Q: What does Boltzmann equation in r²SCAN+rVV10 give for ZnCoS2 (I-42d) (temperature: 300)?
A: The r2SCAN BTE mode-averaged phonon linewidth normalized by frequency at 300 K is 1.24 % and the fractional contribution of intermode tunnelling to κ_ph at T = 300 K from the phonon Boltzmann equation in r2SCAN is 0.71 %.

Q: What does DFT (r2SCAN) give for ordered Ta0.5Nb0.5O2 (Cmmm, No. 65)?
A: The density is 7.95 g/cm^3, the ΔE vs. competing phases is 96 meV atom⁻¹, the cohesive energy per atom is 7.08 eV per atom and the Fermi-level density of states is 0.45 per eV per atom.

Task: estimate the Meep, on r²SCAN with the gap of HSE06 result for CaPt3O6 (Cmmm, No. 65) (gap: HSE06, wavelength: 203, period: 100, width: 30, height: 150).
Answer: extinction ratio of the wire-grid polarizer at 203 nm 38.9 dB and transmittance of the wire-grid polarizer at 203 nm 31 %

Q: What does DFT (r2SCAN) give for wolframite-type MnMoO4?
A: The heat of formation is -2.16 eV per atom.
In the lab, MnMoO4 (C2/m) shows a formation enthalpy of -284.8 kcal/mol, or -2.058 eV/atom (298 K, solution calorimetry).

Q: What does DFT (r2SCAN) give for BaCdGaF7 (C2/c, No. 15) (temperature: 300)?
A: The lattice contribution to the thermal conductivity at 300 K, maximized over direction (Boltzmann equation, r2SCAN functional) is 0.90 W/(m·K), the mean κ_lat at 300 K with no phonon–isotope scattering (r2SCAN phonon BTE) is 0.85 W/(m·K), the four-phonon (4ph) share of scattering among the phonons responsible for heat transport at 300 K from the Peierls–Boltzmann equation in r2SCAN is 21.4 %, the thermal-conductivity-weighted median phonon mean free path at 300 K from r2SCAN BTE calculations is 5.5 nm, the r2SCAN-BTE κ_l ∥ a at 300 K is 0.75 W/(m·K) and the r2SCAN lattice thermal conductivity κ_L in the b direction at 300 K from the phonon Boltzmann equation is 0.90 W/(m·K).

Q: What does DFT (r2SCAN) give for SrY5P2S4 (P-3m1, No. 164)?
A: The modulus of rigidity (G) is 55 GPa and the Young's modulus E is 135 GPa.

Q: What does r²SCAN+rVV10 give for a (01-12)-oriented surface of Ag3Au3Nb2Te8 (R3m, No. 160) (remark: may be polar)?
A: The surface energy γ is 0.50 J/m².

Task: estimate the DFT (r2SCAN) result for BiPd4Te7 (R3, No. 146).
Answer: logarithmic average phonon frequency ω_log 10.2 meV, clean-limit London penetration depth (r2SCAN) 87 nm, ξ_clean (r²SCAN) 76 nm, superconducting gap variation over the Fermi surface (r2SCAN) 70 % and electron–phonon coupling constant times mean square phonon energy in r2SCAN 103 meV²

Q: What does DFT (r2SCAN) give for ZrO2 (P42/nmc)?
A: The electronic dielectric permittivity ε_el (r2SCAN meta-GGA) is 5.07.
In the lab, ZrO2 (P42/nmc) shows an electronic permittivity of 4.9 (tetragonal, orientation average).

Task: estimate the DFT (r2SCAN) result for monoclinic Ca2Nb2O7.
Answer: bulk modulus 124 GPa

Q: What does r²SCAN's harmonic phonons, and in part a learned potential's expansion of a structure that it relaxed and DFT didn't give for ordered Sn0.5Ge0.25Si0.25 (I-42d, No. 122)?
A: The zero-point correction to E_g calculated with r2SCAN phonons is -54 meV, the ΔE_g(300 K) vs. the clamped-nuclei gap (r²SCAN phonons) is -118 meV and the slope of E_g(T) near 300 K with phonons from r2SCAN is -0.337 meV/K.

Task: estimate the revTPSS result for Pb2ScSbO6 (R3, No. 146).
Answer: density 6.68 g/cm^3

Task: estimate the r²SCAN, for the best-conducting or the mean polarisation result for Mg4Hf11N16 (I4/mmm, No. 139).
Answer: energy of the lowest-lying plasmon mode for the most conducting or the mean polarization 1.98 eV

Task: estimate the DFT (r2SCAN) result for LiHoMgWN4 (Pc, No. 7).
Answer: modulus of rigidity (G) 34 GPa and Young's modulus E 92 GPa

Task: estimate the hybrid DFT (HSE06) result for ordered In0.5Ga0.5S (Pmn2_1, No. 31).
Answer: calculated minimum direct band gap 2.74 eV

Q: What does hybrid DFT (HSE06) give for PbMo4Re2Se2S6 (P-1, No. 2)?
A: The calculated minimum direct band gap is 1.66 eV.

Q: What does DFT (r2SCAN) give for SrCaHgSn (P4/nmm)?
A: The net magnetization is 0.00 μ_B/atom.

Task: estimate the hybrid DFT (HSE06) result for SrLa2Si6ON10 (P4bm).
Answer: calculated minimum direct band gap 4.26 eV

Q: What does Boltzmann equation in PET-MAD, on a structure that the potential relaxed and DFT didn't give for PbPt2O6 (P-31m, No. 162) (temperature: 300, grain: 50)?
A: The relative coherence contribution to the lattice thermal conductivity at 300 K (BTE, machine-learned potential) is 2.13 %, the relative contribution of four-phonon processes to the scattering of heat-carrying modes at 300 K, from the Boltzmann transport equation with a machine-learned potential is 4.4 %, the MFP below which phonons contribute 50% of κ_lat at 300 K (ML potential, BTE) is 43.2 nm, the a-axis lattice thermal conductivity at 300 K (BTE, machine-learned potential) is 10.95 W/(m·K), the κ_lat along the b axis at 300 K from the phonon Boltzmann equation with a machine-learned potential is 10.95 W/(m·K) and the κ_L along c at 300 K (MLIP-BTE) is 6.80 W/(m·K).

Task: estimate the DFT (r2SCAN) result for Mg2Pt3O8 (R3m, No. 160).
Answer: density 7.97 g/cm^3, ΔE vs. competing phases 57 meV atom⁻¹ and cohesive energy per atom 4.64 eV per atom

Task: estimate the Boltzmann equation in r²SCAN+rVV10 result for Mg2SnO4 (Cmmm, No. 65) (temperature: 300).
Answer: r2SCAN BTE lattice thermal conductivity at 300 K, averaged over x, y and z 8.18 W/(m·K), vdW-corrected r2SCAN phonon thermal conductivity κ_ph in the direction of poorest heat conduction at 300 K 5.17 W/(m·K), r2SCAN+rVV10 anisotropy ratio (max/min) of the lattice thermal conductivity at 300 K 2.6, mean relative phonon linewidth at 300 K (dispersion-corrected r2SCAN) 3.5 % and fractional contribution of intermode tunnelling to κ_ph at T = 300 K from the phonon Boltzmann equation in r2SCAN 4.57 %

Q: What does DFT (r2SCAN) give for MgCu6Zn5 (P3m1, No. 156)?
A: The density is 7.82 g/cm^3, the ΔE vs. competing phases is 55 meV atom⁻¹, the cohesive energy per atom is 2.78 eV per atom and the Fermi-level density of states is 0.23 per eV per atom.

Q: What does r²SCAN+U give for Cs2Ni2W3O12 (P213) (remark: the magnetic order is undecided)?
A: The net magnetization is 0.00 μ_B/atom.

Q: What does r²SCAN+rVV10 give for a (100)-oriented surface of K2TlP7 (Cc, No. 9)?
A: The surface energy γ is 0.31 J/m².

Q: What does Boltzmann equation in PET-OMat, on a structure that the potential relaxed and DFT didn't give for Mg16Cr3S19 (R3, No. 146) (temperature: 300)?
A: The relative contribution of four-phonon processes to the scattering of heat-carrying modes at 300 K, from the Boltzmann transport equation with a machine-learned potential is 14.0 %, the MFP below which phonons contribute 50% of κ_lat at 300 K (ML potential, BTE) is 21.8 nm, the a-axis lattice thermal conductivity at 300 K (BTE, machine-learned potential) is 2.69 W/(m·K), the κ_lat along the b axis at 300 K from the phonon Boltzmann equation with a machine-learned potential is 2.69 W/(m·K) and the κ_L along c at 300 K (MLIP-BTE) is 2.97 W/(m·K).

Task: estimate the Eliashberg theory (on r²SCAN's linear response, with PBEsol's spin-orbit correction) result for Au2InSb (P-6m2, No. 187) (spin-orbit: if heavy).
Answer: r2SCAN superconducting coherence length in the clean limit, including any spin-orbit correction 1260 nm and λ⟨ω²⟩ (r2SCAN, with any SOC correction) 43 meV²

Q: What does DFT (r2SCAN) give for a (101)-oriented surface of KSr3Ti2Ta2O12 (P4/mmm, No. 123)?
A: The surface energy γ is 1.40 J/m².

Task: estimate the TASK result for GaAlN2 (R3m).
Answer: calculated E_g,dir^TASK − E_g,fund^TASK 0.00 eV

Q: What does DFT (r2SCAN) give for Sc2VMoC4 (P6_3/mmc, No. 194)?
A: The net magnetization is 0.00 μ_B/atom.

Q: What does DFT (PBEsol) give for TaWCr (Imma, No. 74)?
A: The net magnetization is 0.00 μ_B/atom.

Q: What does r²SCAN+rVV10, harmonic give for In2C3Te3 (P-3m1)?
A: The lowest Γ-point optical phonon frequency (r2SCAN, negative if imaginary) is 9 cm-1, the ω_max(Γ) (r2SCAN, no LO-TO splitting) is 1537 cm-1, the DFT (r2SCAN) frequency of the lowest-lying period-doubling lattice mode (imaginary taken as negative) is 2 cm-1 and the max. phonon freq. (r2SCAN) is 1576 cm-1.

Task: estimate the r²SCAN+rVV10 result for NaC6 (P6/mmm, No. 191).
Answer: net magnetization 0.00 μ_B/atom